| Compound | Space group | Case | Functional | Result |
|---|---|---|---|---|
| tetragonal BrOSm | P4/nmm | - | TM | density of states within about 0.2 eV of the Fermi level 1.666 states/eV per atom; spin polarisation near the Fermi level 100 %; largest spin moment on one atom 4.957 μB |
| TaCoNiAl | F-43m | (110) surface, 6.3 Å film | DFT (PBEsol) | density of states within about 0.2 eV of the Fermi level 0.686 states/eV per atom |
| trigonal CSnTaZr (112̄0) | P3̄m1 | 8.2 Å thick film | HSE06 hybrid DFT | density of states within about 0.2 eV of the Fermi level 0.348 states/eV per atom |
| Ag₅Cu | - | film, in (010) orientation,, thickness ≈ 8 Å, indexed as {11-20} in the underlying hexagonal cell | HSE06 hybrid DFT | density of states within about 0.2 eV of the Fermi level 0.234 states/eV per atom |